First-principles data

formula	space group	functional	result
Li3Pu2Cl8	P-1	DFT-r2SCAN	μ_0M_s 0.41 T
Cu2GeO3	Cc	DFT-r2SCAN	effective hole mass along a direction tilted 14° from the normal to the a–b plane 2.4 m_e; valence-band hole effective mass at an angle of 14° to a 3.5 m_e
LaPt2CuGa2	Cmmm	DFT-r2SCAN	average volume per atom 18 A^3/atom
Cl4ITl5	C2/m	r2SCAN+rVV10	formation energy per atom -1.1 eV per atom
AgAlTi	Imma	DFT-r2SCAN	average volume per atom 17 A^3/atom
B2Cu2S3Se	C2	DFT-r2SCAN	effective hole mass along a direction tilted 18° from the normal to the a–b plane 0.35 m_e; b-axis hole effective mass 0.78 m_e; valence-band hole effective mass at an angle of 18° to a 2.9 m_e
Cs2BaNb2O7	C2/m	DFT-r2SCAN	Cs-site Vzz 6.59 ×10²¹ V/m²; EFG asymmetry parameter η at the Cs site 0.02; size of the Cs NMR quadrupolar coupling CQ 0.547 MHz; frequency of the uppermost Cs NQR line 0.117 MHz; Ba-site Vzz 1.77 ×10²¹ V/m²; EFG asymmetry parameter η at the Ba site 0.12
LiYbFeF6	P-1	r2SCAN+U	total magnetic moment per atom 0.0 μB per atom
Fe2Pt2Rh3	Cmmm	DFT-r2SCAN	Fe-site Vzz 1.28 ×10²¹ V/m²; EFG asymmetry parameter η at the Fe site 0.15
Ca2MgPt3Si4	P-4m2	DFT-r2SCAN	second-order elastic constant C11 172 GPa; second-order elastic constant C12 66.5 GPa; second-order elastic constant C13 99.7 GPa; second-order elastic constant C33 186 GPa; second-order elastic constant C44 50.8 GPa; second-order elastic constant C66 33.3 GPa
AlBiS	C2/m	r2SCAN+rVV10	real permittivity ε′ at 633 nm 4.0; imaginary part of the relative permittivity at 633 nm 0.42
AuC2SiTa4	P-6m2	DFT-r2SCAN	ħω_p 3.70 eV; rms electron group velocity at EF 4.52 ×10⁵ m/s; ρ·λ 17.9 ×10⁻¹⁶ Ω m²; minimum plasma energy ħω_p 2.92 eV; plasma frequency along the direction where it is highest 4.03 eV; best-axis ρλ 14.8 ×10⁻¹⁶ Ω m²
AuNi2Pt6	C2/m	DFT-r2SCAN	bulk resistivity times mean free path along the axis where the product is largest 52.5 ×10⁻¹⁶ Ω m²
ClINa2	R-3m	r2SCAN+rVV10	mean Na Bader volume 9.7 Å3; mean I Bader volume 50.6 Å3; mean Cl Bader volume 37.9 Å3
Nd2Ni2In	P4/mbm	DFT-r2SCAN	spectral width of the indefinite-permittivity range 0.00 eV; average interband dielectric loss factor ε″ over the 800–2500 nm band 44
CsLiMoO4 (cesium lithium molybdate)	F-43m	DFT-r2SCAN	electron density-of-states effective mass 6.1 m_e; NC (300 K) 3.7e+20 cm^-3; energy distance from the lowest conduction band to the next 0.20 eV; mh 4.1 m_e; mdh* 17 m_e; Nv at 300 K 1.8e+21 cm^-3